First-principles data

[r2SCAN+rVV10 shifted to the HSE06 gap] K6O2IBr (space group P4/mmm): refractive index at long wavelengths = 1.69, electronic permittivity = 2.85, refractive index at 589 nm = 1.76, birefringence at long wavelengths = 0.000, birefringence at 589 nm = 0.000, onset of direct absorption at 1 per μm = 2.32 eV
[r2SCAN+rVV10 shifted to the HSE06 gap] triclinic C20H36N4O4P2S4 (space group P-1): refractive index at long wavelengths = 1.74, electronic permittivity = 3.04, refractive index at 589 nm = 1.80, birefringence at long wavelengths = 0.273, birefringence at 589 nm = 0.345, Abbe number = 16
[r2SCAN+rVV10 shifted to the HSE06 gap] triclinic C12H8CdN2O3S2 (space group P-1): refractive index at long wavelengths = 1.95, electronic permittivity = 3.78, refractive index at 589 nm = 2.03, birefringence at long wavelengths = 0.457, birefringence at 589 nm = 0.556, Abbe number = 14
[r2SCAN shifted to the HSE06 gap] monoclinic K3PdF6 (space group P2_1/c): refractive index at long wavelengths = 1.51, electronic permittivity = 2.28, refractive index at 589 nm = 1.53, birefringence at long wavelengths = 0.015, birefringence at 589 nm = 0.014, Abbe number = 35
[r2SCAN shifted to the HSE06 gap] tetragonal GaNbO4 (space group I4_1md): refractive index at long wavelengths = 2.20, electronic permittivity = 4.86, refractive index at 589 nm = 2.27, birefringence at long wavelengths = 0.096, birefringence at 589 nm = 0.098, Abbe number = 24
[r2SCAN+rVV10 shifted to the HSE06 gap] orthorhombic C3H12F3N (space group Pnma): refractive index at long wavelengths = 1.44, electronic permittivity = 2.07, refractive index at 589 nm = 1.44, birefringence at long wavelengths = 0.010, birefringence at 589 nm = 0.010, Abbe number = 97
[r2SCAN+rVV10 shifted to the HSE06 gap] Sr5Ge2Te2 (space group Cmce): refractive index at long wavelengths = 3.01, electronic permittivity = 9.06, refractive index at 589 nm = 3.86, birefringence at long wavelengths = 0.148, birefringence at 589 nm = 0.391, onset of direct absorption at 1 per μm = 1.38 eV
[r2SCAN shifted to the HSE06 gap] LiP5 (space group Pna21): refractive index at long wavelengths = 3.06, electronic permittivity = 9.36, refractive index at 589 nm = 3.50, birefringence at long wavelengths = 0.122, birefringence at 589 nm = 0.117, onset of direct absorption at 1 per μm = 2.28 eV
[r2SCAN+rVV10 shifted to the HSE06 gap] monoclinic CuS2Br (space group P2_1/c): refractive index at long wavelengths = 2.70, electronic permittivity = 7.27, refractive index at 589 nm = 3.55, birefringence at long wavelengths = 0.784, birefringence at 589 nm = 1.774, onset of direct absorption at 1 per μm = 1.79 eV
[r2SCAN+rVV10 shifted to the HSE06 gap] monoclinic LiSbBr4 (space group P2/m): refractive index at long wavelengths = 2.29, electronic permittivity = 5.26, refractive index at 589 nm = 2.47, birefringence at long wavelengths = 0.087, birefringence at 589 nm = 0.095, onset of direct absorption at 1 per μm = 2.78 eV
[r2SCAN shifted to the HSE06 gap] orthorhombic Li7Ca2CuN4 (space group Imm2): refractive index at long wavelengths = 2.35, electronic permittivity = 5.54, refractive index at 589 nm = 2.56, birefringence at long wavelengths = 0.301, birefringence at 589 nm = 0.298, onset of direct absorption at 1 per μm = 1.64 eV
[r2SCAN+rVV10 shifted to the HSE06 gap] orthorhombic ZnBeTe2 (space group Pna2_1): refractive index at long wavelengths = 2.66, electronic permittivity = 7.10, refractive index at 589 nm = 2.85, birefringence at long wavelengths = 0.037, birefringence at 589 nm = 0.049, Abbe number = 12
[r2SCAN shifted to the HSE06 gap] monoclinic NaLi2PbF8 (space group P2/m): refractive index at long wavelengths = 1.54, electronic permittivity = 2.37, refractive index at 589 nm = 1.57, birefringence at long wavelengths = 0.179, birefringence at 589 nm = 0.232, Abbe number = 19
[r2SCAN shifted to the HSE06 gap] rhombohedral Pm6TcO12 (space group R-3): refractive index at long wavelengths = 2.19, electronic permittivity = 4.78, refractive index at 589 nm = 2.27, birefringence at long wavelengths = 0.059, birefringence at 589 nm = 0.052, onset of direct absorption at 1 per μm = 1.69 eV
[r2SCAN+rVV10 shifted to the HSE06 gap] monoclinic C4H14Cl4N2Sn (space group P2_1/c): refractive index at long wavelengths = 1.68, electronic permittivity = 2.83, refractive index at 589 nm = 1.70, birefringence at long wavelengths = 0.019, birefringence at 589 nm = 0.020, Abbe number = 44
[r2SCAN shifted to the HSE06 gap] cubic Sc2RhAl (space group F-43m): refractive index at long wavelengths = 4.85, electronic permittivity = 23.5, refractive index at 589 nm = 7.10, onset of direct absorption at 1 per μm = 1.29 eV, computed onset above band gap = 0.60 eV, onset of direct absorption at 10 per μm = 1.30 eV
[r2SCAN shifted to the HSE06 gap] orthorhombic IrF4 (space group P2_12_12_1): refractive index at long wavelengths = 2.07, electronic permittivity = 4.27, refractive index at 589 nm = 2.56, birefringence at long wavelengths = 0.132, birefringence at 589 nm = 0.379, onset of direct absorption at 1 per μm = 2.20 eV
[r2SCAN+rVV10 shifted to the HSE06 gap] monoclinic C11H22INO2 (space group P2_1): refractive index at long wavelengths = 1.66, electronic permittivity = 2.75, refractive index at 589 nm = 1.68, birefringence at long wavelengths = 0.013, birefringence at 589 nm = 0.015, Abbe number = 45
[r2SCAN shifted to the HSE06 gap] monoclinic Li3Pr2(BO3)3 (space group P2_1/c): refractive index at long wavelengths = 1.77, electronic permittivity = 3.12, refractive index at 589 nm = 1.79, birefringence at long wavelengths = 0.071, birefringence at 589 nm = 0.075, Abbe number = 58
[r2SCAN+rVV10 shifted to the HSE06 gap] trigonal Cs3Sr2SnBr9 (space group P-3m1): refractive index at long wavelengths = 1.79, electronic permittivity = 3.20, refractive index at 589 nm = 1.84, birefringence at long wavelengths = 0.001, birefringence at 589 nm = 0.001, Abbe number = 21
[r2SCAN shifted to the HSE06 gap] monoclinic Eu2Ta2O7Cl2 (space group C2/m): refractive index at long wavelengths = 2.10, electronic permittivity = 4.41, refractive index at 589 nm = 2.21, birefringence at long wavelengths = 0.087, birefringence at 589 nm = 0.146, Abbe number = 7.3
[r2SCAN+rVV10 shifted to the HSE06 gap] triclinic C6H12CuN6O10 (space group P-1): refractive index at long wavelengths = 1.62, electronic permittivity = 2.63, refractive index at 589 nm = 1.64, birefringence at long wavelengths = 0.245, birefringence at 589 nm = 0.258, Abbe number = 53
[r2SCAN+rVV10 shifted to the HSE06 gap] orthorhombic Tl3Mg2Br7 (space group Cmmm): refractive index at long wavelengths = 2.04, electronic permittivity = 4.18, refractive index at 589 nm = 2.11, birefringence at long wavelengths = 0.031, birefringence at 589 nm = 0.038, Abbe number = 21
[r2SCAN+rVV10 shifted to the HSE06 gap] monoclinic CaLa2Se4 (space group P2/m): refractive index at long wavelengths = 2.43, electronic permittivity = 5.88, refractive index at 589 nm = 2.65, birefringence at long wavelengths = 0.114, birefringence at 589 nm = 0.147, onset of direct absorption at 1 per μm = 2.64 eV